Simulation summary

[harmonic transition-state theory on optB88-vdW//rev-vdW-DF2] the reaction Ru(cymene)* → Ru(cyclo[C(C(CH3)2)CHCHC(CH3)CHCH])* + H* on Ru(0001), cymene: p-cymene (remark: the same calculation in rev-vdW-DF2 missed its lab check on barriers; an adsorbate's ring lies on the surface, and has nearly left its metal): log₁₀(k_−1/s⁻¹), reverse step, per site with θ = 1 for each reacting adsorbate, T = 300 °C = 2.9
[harmonic transition-state theory on optB88-vdW//rev-vdW-DF2] reaction Rh(CH2CHCHCH2)(Cp)* → Rh(Cp)* + CH2CHCHCH2* on Rh(211) (remark: the same calculation in rev-vdW-DF2 missed its lab check on barriers; an adsorbate's ring lies on the surface, and has nearly left its metal; DFT didn't follow the whole path): log₁₀(k_−1/s⁻¹), reverse step, per site with θ = 1 for each reacting adsorbate, T = 300 °C = 1.0
[harmonic transition-state theory on optB88-vdW//rev-vdW-DF2] the reaction Si3H8* → SiH3SiHSiH3* + H* on Ni/Si-terminated NiSi(010) (axes b < a < c) (remark: the same calculation in rev-vdW-DF2 missed its lab check on barriers; the surface itself rearranges; an adsorbate has partly split; further bonds break past the saddle): log₁₀(k_−1/s⁻¹), reverse step, per site with θ = 1 for each reacting adsorbate, T = 300 °C = 4.7
[harmonic transition-state theory on optB88-vdW//rev-vdW-DF2] transformation of surface-bound MoO2(NH2)Br2 into surface-bound MoO2(HBr)(NH)Br on the Mo/N-terminated (001) facet of β-phase Mo2N (remark: the same calculation in rev-vdW-DF2 missed its lab check on barriers): log10(k_−1/s⁻¹), reverse step, T = 300 °C = 11.8
[harmonic transition-state theory on rev-vdW-DF2] splitting of Al(CH3)2* into co-products Al(CH3)* and CH3* on the (111) face of platinum (remark: this method missed its lab check on barriers; no saddle, as the path falls straight to the products; a reactant or product has no intact minimum): log₁₀(k_−1/s⁻¹), reverse step, per site with θ = 1 for each reacting adsorbate, T = 300 °C = 8.1
[harmonic transition-state theory on RPBE//rev-vdW-DF2] the reaction SiH4* → SiH3* + H* on Mo(321) precovered with 10.8 F per nm², 1.11 nm² cell (remark: the layer rearranges into a higher form than its reference, and a lower one may exist; the saddle has no imaginary mode on a rigid slab): log₁₀(k_−1/s⁻¹), reverse step, per site with θ = 1 for each reacting adsorbate, T = 300 °C = 9.8
[harmonic transition-state theory on rev-vdW-DF2] MoF4(ads) → MoF3(ads) + F(ads) on Mo3Si(110) (Si termination, Si precoverage 17.7 nm⁻²), slab cell with a surface area of 1.35 nm² (remark: this method missed its lab check on clean surfaces' barriers; an adsorbed state may be short-lived; the surface itself rearranges; the search may have missed a lower arrangement of the layer; no saddle, as the path falls straight to the products): log₁₀(k_−1/s⁻¹), reverse step, per site with θ = 1 for each reacting adsorbate, T = 300 °C = 0.5
[harmonic transition-state theory on optB88-vdW//rev-vdW-DF2] Al(CH3)2ClI* → Al(CH3)2I* + Cl* on Al/Cu-terminated θ-CuAl2(101) (remark: the same calculation in rev-vdW-DF2 missed its lab check on barriers; an adsorbate has partly split): log₁₀(k_−1/s⁻¹), reverse step, per site with θ = 1 for each reacting adsorbate, T = 300 °C = 8.3
[harmonic transition-state theory on rev-vdW-DF2] reaction CH4* → CH3* + H* on Si-terminated IrSi(011) (axes b < a < c) precovered with 8.9 CH3 per nm², slab cell with a surface area of 1.57 nm² (remark: this method missed its lab check on clean surfaces' barriers; the layer has a lower arrangement that the search missed; counts from the reactant's rearranged layer; the top may be too high, as its layer is in a higher form than the reactant's): log₁₀(k_−1/s⁻¹), reverse step, per site with θ = 1 for each reacting adsorbate, T = 300 °C = 1.2, log10 of the reactive sticking coefficient at 300 °C, neglecting site blocking by the layer = -18.2
[harmonic transition-state theory on r2SCAN+rVV10//rev-vdW-DF2] reaction Ti(Cp)* → Ti* + (Cp)* on Si/Ti-terminated Ti5Si3(0001) (remark: the same calculation in rev-vdW-DF2 missed its lab check on barriers; run without spin, with rev-vdW-DF2's change with spin added; the program warned about an electronic state): log₁₀(k_−1/s⁻¹), reverse step, per site with θ = 1 for each reacting adsorbate, T = 300 °C = 6.5
[harmonic transition-state theory on r2SCAN+rVV10//rev-vdW-DF2] conversion of Al(CH3CH(CH2)CH3)2* and RuF5* into Al(CH3CH(CH2)CH3)2F* and RuF4* on aluminum/ruthenium-terminated RuAl(110) (remark: the same calculation in rev-vdW-DF2 missed its lab check on barriers; the energy of spin polarization is rev-vdW-DF2's; the slab's lower magnetic state isn't used): log₁₀(k_−1/s⁻¹), reverse step, per site with θ = 1 for each reacting adsorbate, T = 300 °C = -3.4
[harmonic transition-state theory on rev-vdW-DF2] elementary step Si3H8* → SiH3SiH2* + SiH3* on the Si-terminated tetragonal MoSi2(112) slab bearing 4.0 N(CH3)2 species per nm², slab cell with a surface area of 1.24 nm² (remark: this method missed its lab check on clean surfaces' barriers; an adsorbed state may be short-lived; only an estimate, as no saddle converged): log₁₀(k_−1/s⁻¹), reverse step, per site with θ = 1 for each reacting adsorbate, T = 300 °C = -4.0
[harmonic transition-state theory on RPBE//rev-vdW-DF2] SiH3Cl* → SiH3* + Cl* on the Si-terminated CoSi2(111) surface with 3.6 CO/nm² preadsorbed, slab cell with a surface area of 1.12 nm²: log₁₀(k_−1/s⁻¹), reverse step, per site with θ = 1 for each reacting adsorbate, T = 300 °C = 1.1, log10 of the reactive sticking coefficient at 300 °C, neglecting site blocking by the layer = -15.2
[harmonic transition-state theory on r2SCAN+rVV10//rev-vdW-DF2] the reaction SiI3N(CH3)2* → N(CH3)2* + SiI3* on Sc/Si-terminated ScSi(010) (axes c < a < b) (remark: the same calculation in rev-vdW-DF2 missed its lab check on barriers; it probably has a faster way to split; only an estimate, as no saddle converged; a reactant or product has no intact minimum): log₁₀(k_−1/s⁻¹), reverse step, per site with θ = 1 for each reacting adsorbate, T = 300 °C = -9.8
[harmonic transition-state theory on optB88-vdW//rev-vdW-DF2] SiH3CH3(ads) → CH3(ads) + SiH3(ads) on Si-terminated WSi2(112) (tetragonal phase) precovered with 18.5×10¹⁴ W atoms/cm², slab cell with a surface area of 1.24 nm² (remark: the same calculation in rev-vdW-DF2 missed its lab check on clean surfaces' barriers; an adsorbed state may be short-lived; the layer is metastable; only an estimate, as no saddle converged; further bonds break past the saddle): log₁₀(k_−1/s⁻¹), reverse step, per site with θ = 1 for each reacting adsorbate, T = 300 °C = 4.4
[harmonic transition-state theory on optB88-vdW//rev-vdW-DF2] the reaction Si3H8* → SiH3SiHSiH3* + H* on Si-terminated TaSi2(10-12) precovered with 7.9 Br per nm², 1.53 nm² cell (remark: the same calculation in rev-vdW-DF2 missed its lab check on clean surfaces' barriers; the surface itself rearranges; an adsorbed state may be short-lived; the layer has a lower arrangement that the search missed; the layer rearranges into a higher form than its reference, and a lower one may exist; may include a further rebuilding of the surface; only an estimate, as no saddle converged): log₁₀(k_−1/s⁻¹), reverse step, per site with θ = 1 for each reacting adsorbate, T = 300 °C = 3.0